{"compound": "NaBiHf2O6", "space_group": "Imm2", "system": "+2% uniaxial strain along [001], other dimensions held", "method": "HSE06", "mean nearest-neighbor separation [Å]": 2.117, "min. Bi–1NN distance [Å]": 2.280, "maximum first-shell bond length around bismuth [Å]": 2.819}
{"compound": "CsPbCl3", "space_group": "I4/mcm", "system": "on the lattice of CsPbBr3", "method": "HSE06", "mean nearest-neighbor separation [Å]": 3.159, "average Cl-site bond length (2 nearest neighbors) [Å]": 2.978}
{"compound": "rhombohedral YVN₂", "space_group": "R3̄m", "system": "lattice fixed to that of YTaN₂", "method": "r2SCAN", "mean nearest-neighbor separation [Å]": 2.250, "average V-site bond length (6 nearest neighbors) [Å]": 2.196}
{"compound": "In2CdF4", "space_group": "I4/mmm", "system": "+3.6% biaxial strain in the (001) plane, other dimensions held", "method": "r2SCAN+rVV10", "mean nearest-neighbor separation [Å]": 2.395, "min. In–1NN distance [Å]": 2.420, "maximum first-shell bond length around indium [Å]": 2.420}
{"compound": "TiZr3SSe7", "space_group": "P3m1", "system": "+1% biaxial strain in the (0001) plane, other dimensions held", "method": "HSE06+D3", "mean nearest-neighbor separation [Å]": 2.637, "min. Se–1NN distance [Å]": 2.590, "maximum first-shell bond length around selenium [Å]": 2.691}
{"compound": "monoclinic Cs₅F₄Cl", "space_group": "C2/m", "system": "sheared by +2.25% between the [100] and [010] axes", "method": "r2SCAN", "mean nearest-neighbor separation [Å]": 2.999, "min. F–1NN distance [Å]": 2.920, "maximum first-shell bond length around fluorine [Å]": 3.346}
{"compound": "tetragonal ScAuAg", "space_group": "I4mm", "system": "+2% axial strain along [110] at fixed cross-section", "method": "r2SCAN", "mean nearest-neighbor separation [Å]": 2.869, "min. Au–1NN distance [Å]": 2.859, "maximum first-shell bond length around gold [Å]": 3.024}
{"compound": "cubic TiTaNb₂", "space_group": "Fm3̄m", "system": "lattice fixed to that of TiTaMo₂", "method": "PBEsol", "mean nearest-neighbor separation [Å]": 2.737, "average Nb-site bond length (8 nearest neighbors) [Å]": 2.737}